At the RPBE//r2SCAN+rVV10 level, the reaction O-Co(iPr-amd)* + HCOOH → O-Co(O2CH)* + HiPr-amd (co-reactant's ligand exchange; following O-H* + Co(iPr-amd)2 → O-Co(iPr-amd)* + HiPr-amd; the grafted Co is bonded to one O and one OH of the surface; iPr-amd = N,N'-diisopropylacetamidinato) on SiO2(101) surface (α-cristobalite) bearing 4.9 OH/nm² as single silanols (1.63 nm² cell) (remark: r2SCAN+rVV10 missed its lab check on barriers; a lower path may exist; the reference surface isn't in its lowest form; the reference surface relaxed to a lower form) shows an Ea from the adsorbed state of 0.14 eV, an energy of the transition state above the separated reactants of -0.06 eV, a reverse barrier from the adsorbed products of 0.80 eV and an energetic span δE, max(Ej − Ei) with state j after state i, desorption included of 0.36 eV.
At the RPBE//r2SCAN+rVV10 level, the etch step (*Ge)(*GeH)2Ge• + SF4(g) → (*Ge)(*GeH)2GeF + SF3(g) (the dangling bond taking F from SF4) on Ge(110) surface with each topmost Ge atom bonded to one H atom (1.36 nm² cell) (remark: r2SCAN+rVV10 missed its lab check on barriers; semilocal DFT tends to lower or remove radicals' barriers) shows an Ea (from the adsorbed state) of 0.53 eV, a ΔETS vs. isolated reactants of 0.70 eV, a reverse barrier from the adsorbed products of 1.44 eV and a maximum energy increase from any state to any later state along the reaction path, counting desorption of 0.70 eV.